- tetragonal Cd2 S2 Se1 Sn1 (I4mm, tetragonal): r2SCAN meta-GGA (remark: doubtful) DOS within ~0.4 eV of EF 0.113 states/eV per atom
- rhombohedral Ag1 Al6 (R-3, rhombohedral), Au-for-Ag substitution, substitution level 1/4: DFT-LDA DOS within ~0.4 eV of EF 0.380 states/eV per atom
- monoclinic C1 N5 Ta2 W4 (Cm, monoclinic), O-for-N substitution (site 2 of 5), x_O = 10%: r2SCAN meta-GGA DOS within ~0.4 eV of EF 0.378 states/eV per atom
- TaNbVN3 (P3), neutral V vacancy, 36-atom cell: r2SCAN meta-GGA DOS within ~0.4 eV of EF 0.242 states/eV per atom
- C49 HfSi2: DFT (PBE) DOS within ~0.4 eV of EF 0.241 states/eV per atom
- Ir3Al (Pm-3m), neutral Al vacancy, 32-atom cell: DFT (PBEsol) DOS within ~0.4 eV of EF 0.936 states/eV per atom
- monoclinic S4 Sn1 V1 (P2/m, monoclinic), Al-for-Sn substitution, substitution level 1/4: DFT-LDA (remark: not the ground state) DOS within ~0.4 eV of EF 0.500 states/eV per atom, total spin moment per cell 0.000 μ_B, largest single-site spin moment (m_max) 0.631 μ_B
- tetragonal Al4 Co1 Rh2 Ru1 (P4mm, tetragonal): DFT (PBEsol) DOS within ~0.4 eV of EF 0.345 states/eV per atom